{"compound": "c-BN", "system": "complex of an O dopant on a N site and a S dopant on a N site, charge +1, spin 1/2, about Cs symmetry, nucleus: B with 2 N at 1.47 Å and 1 S at 1.70 Å, with the most spin", "method": "r²SCAN on HSE06 geometries", "remark": "this charge is never the stable one; in a test radical the isotropic part was over 25% off the all-electron value", "isotropic ¹¹B hyperfine coupling a [MHz]": 98.7, "axial ¹¹B hyperfine coupling b (A∥ = a + 2b) [MHz]": 39.8}